Simulation summary

Ga4Al2P3Sb3 in P-4m2, -1.2% uniaxial strain along [110]; SevenNet-0 (machine-learned potential); energy difference ΔE with respect to the unstrained lattice 0.492 meV per atom; uniaxial stress (tension positive) -0.514 GPa
HfSe in P6̄m2; SevenNet-0 (machine-learned potential); cell volume per atom 19.6 Å3/atom
SrPbSnTiO6 in I-4, +1.5% biaxial strain in the (100) plane, other dimensions held; PET-OMat-S (machine-learned potential); energy difference ΔE with respect to the unstrained lattice 6.265 meV per atom; average in-plane normal stress (+ tensile, − compressive) 4.731 GPa
GaSi₂VO₈ in I4̄m2; DFT (PBE); directionally averaged hole effective mass (harmonic mean) 1.834 m0
SnSiO₄ in F4̄3m; DFT (PBEsol) (remark: doubtful); calculated minimum vertical band gap 2.977 eV
BaSrRu₂O₆ in Amm2, +1.2% biaxial strain in the (001) plane; DFT (PBE); density of states within about 0.2 eV of the Fermi energy 0.633 states/eV per atom
ZnSnBr₆, nanosheet, +1% biaxial strain in its plane; DFT (PBEsol) (remark: doubtful); directionally averaged hole effective mass (harmonic mean) 2.563 m0
Y2Mn5Co12 in R-3m; DFT (PBE); highest spin moment of any atom 1.180 Bohr magnetons
CuHgMnF₆ in P3̄1c; PBE+U; calculated E_CBM − E_VBM over the mesh k-points only (may exceed the true Eg, taken as 0 if below 0.1 eV) 0.00 eV
LaPt₂Si in R3̄m; PET-OMat-S (machine-learned potential); softest optical mode frequency at q = 0 (negative if unstable) 79.69 cm⁻¹
WMo₃N₄ in P2/m; DFT (PBE); density of states within about 0.2 eV of the Fermi energy 0.437 states/eV per atom
CdPb₅O₆, nanosheet, on the lattice of CdSn5O6; DFT (PBE) (remark: doubtful); ionization potential (IP) 4.73 eV